When PtRh$_{2}$Se$_{5}$ (C2/m) is calculated with r2SCAN+rVV10, the magnetization M is 0.00 μ_B/atom.

We ran DFT-r2SCAN on ScCr$_{2}$Nb$_{3}$N$_{6}$ (P6$_{3}$/mcm) and found that its magnetization M is 0.00 μ_B/atom.

We ran r2SCAN+rVV10 on CaY$_{2}$Po$_{4}$ (P2/m) and found that its magnetization M is 0.00 μ_B/atom.

We ran r2SCAN+rVV10 on Ni3RuSb3 (P6122) and found that its magnetization M is 0.00 μ_B/atom.

When ZnPt$_{3}$S$_{4}$ (P$\bar{4}$3n) is calculated with r2SCAN+rVV10, the magnetization M is 0.00 μ_B/atom.

When Li2Y2FeS5 (P21/m) is calculated with DFT-r2SCAN, the magnetization M is 0.00 μ_B/atom.

We ran r2SCAN+rVV10 on Hf3Te5 (P-1) and found that its magnetization M is 0.00 μ_B/atom.

We ran r2SCAN+U on Cu$_{3}$CdMnAsO$_{6}$ (C2) and found that its magnetization M is 0.00 μ_B/atom.

We ran DFT-r2SCAN on La$_{2}$YCuO$_{5}$ (P31m) and found that its magnetization M is 0.00 μ_B/atom.

We ran r2SCAN+rVV10 on Hf$_{2}$SiN$_{4}$ (Pca2$_{1}$) and found that its magnetization M is 0.00 μ_B/atom.

We ran DFT-r2SCAN on Na$_{3}$AlRu$_{2}$Si$_{2}$O$_{12}$ (I4$_{1}$/acd) and found that its magnetization M is 0.00 μ_B/atom.

We ran DFT-r2SCAN on In$_{3}$O$_{5}$ (P1) and found that its magnetization M is 0.00 μ_B/atom.

We ran r2SCAN+rVV10 on rock-salt cadmium monosulfide (Fm$\bar{3}$m) and found that its magnetization M is 0.00 μ_B/atom.

We ran r2SCAN+rVV10 on Ga$_{2}$GeTe$_{4}$ (Pnma) and found that its magnetization M is 0.00 μ_B/atom.

We ran DFT-r2SCAN on Ru3O4 (P-1) and found that its magnetization M is 0.01 μ_B/atom.

We ran r2SCAN+U on Cs$_{3}$FeI$_{4}$BrF (Pc) and found that its magnetization M is 0.00 μ_B/atom.

We ran DFT-r2SCAN on rock-salt LaAs (Fm-3m) and found that its magnetization M is 0.00 μ_B/atom.

We ran DFT-r2SCAN on Ba$_{2}$ScCrN$_{4}$ (P$\bar{1}$) (remark: the magnetic order is undecided) and found that its magnetization M is 0.02 μ_B/atom.

When La$_{2}$AlO$_{4}$ (I4/mmm) is calculated with DFT-r2SCAN (remark: the magnetic order is undecided), the magnetization M is 0.03 μ_B/atom.

We ran r2SCAN+rVV10 on Sc2Pd5Bi3 (C2/c) and found that its magnetization M is 0.00 μ_B/atom.

When YZnAsO (P4/nmm) is calculated with DFT-HSE06, the magnetization M is 0.00 μ_B/atom.

We ran r2SCAN+rVV10 on CaY2S4 (Cmmm) and found that its magnetization M is 0.00 μ_B/atom.

We ran r2SCAN+rVV10 on PtZrIrS$_{5}$ (P2/m) and found that its magnetization M is 0.00 μ_B/atom.

We ran r2SCAN+rVV10 on CaAlC2 (P-31m) (remark: the magnetic order is undecided) and found that its magnetization M is 0.05 μ_B/atom.

We ran DFT-r2SCAN on NiPd$_{5}$ (P4/mmm) and found that its magnetization M is 0.45 μ_B/atom.

When Sn$_{2}$GeO$_{6}$ (P4$_{2}$22) is calculated with r2SCAN+rVV10, the magnetization M is 0.00 μ_B/atom.

We ran DFT-r2SCAN on Li3MgMn4SiAs3 (Pmm2) and found that its magnetization M is 0.00 μ_B/atom.

When Sr$_{5}$As$_{2}$S$_{2}$ (Pnma) is calculated with DFT-r2SCAN, the magnetization M is 0.00 μ_B/atom.

When Fe$_{4}$VSe$_{5}$ (P2$_{1}$/m) is calculated with r2SCAN+rVV10 (remark: the magnetic order is undecided), the magnetization M is 0.00 μ_B/atom.

We ran DFT-r2SCAN on InGaO2 (Pbca) and found that its magnetization M is 0.00 μ_B/atom.

We ran DFT-r2SCAN on Zn3MoO6 (Pa-3) and found that its magnetization M is 0.00 μ_B/atom.

When Mg$_{2}$Cr$_{5}$C$_{3}$ (Pm) is calculated with DFT-r2SCAN (remark: the magnetic order is undecided), the magnetization M is 0.62 μ_B/atom.